First-principles data

Q: What does RPBE//rev-vdW-DF2 give for the surface dissociation step COOH* + * → CO2* + H* on Co/Si-terminated CoSi2(110)?
A: The activation barrier relative to the adsorbed reactant is 1.05 eV.

Task: estimate the RPBE//rev-vdW-DF2 result for the dissociation of adsorbed SiClN(CH3)2 into adsorbed N(CH3)2 and SiCl on the Si-terminated TaSi2(10-12) surface.
Answer: activation barrier relative to the adsorbed reactant 0.30 eV

Q: What does rev-vdW-DF2 give for the dissociation step *CCHCHCHCCCH2CO → *CH2CCCHCHCHC + *CO on the (211) facet of Rh (remark: this method missed its lab check)?
A: The activation barrier relative to the adsorbed reactant is 0.36 eV.

Q: What does r2SCAN+rVV10//rev-vdW-DF2 give for loss of hydrogen to the surface, cyclo[CCH2CHCHCHCHCHCH]* → cyclo[CCHCHCHCHCHCHCH]* + H*, on Al-terminated θ-CuAl2(001) (remark: the same calculation in rev-vdW-DF2 missed its lab check)?
A: The activation barrier relative to the adsorbed reactant is 1.18 eV.

Q: What does optB88-vdW//rev-vdW-DF2 give for the reaction CC(O)CHCO* → CHC(C)O* + CO* on Mo(111) (remark: the same calculation in rev-vdW-DF2 missed its lab check)?
A: The activation barrier relative to the adsorbed reactant is 0.83 eV.

Task: estimate the rev-vdW-DF2 result for the reaction Ni(CH2CHCH2)(CH2CHCH)* → Ni(CH2CHCH2)* + CH2CHCH* on Ni-terminated δ-Ni2Si(100) (axes b < a < c) (remark: this method missed its lab check; the saddle has no imaginary mode on a rigid slab).
Answer: activation barrier relative to the adsorbed reactant 0.41 eV

Q: What does optB88-vdW//rev-vdW-DF2 give for CH3C(C)CHC(CH2)CH3* dissociation to CH3C(C)CHC(CH)CH3* + H* at the (0001) surface of ruthenium (remark: the same calculation in rev-vdW-DF2 missed its lab check)?
A: The activation barrier relative to the adsorbed reactant is 0.40 eV.

Task: estimate the rev-vdW-DF2 result for the decomposition of CHNH* to CH* + NH* on the Si-terminated (10-11) facet of hexagonal-phase MoSi2 (remark: this method missed its lab check; the barrier may be too low, as DFT didn't follow the whole path).
Answer: activation barrier relative to the adsorbed reactant 1.14 eV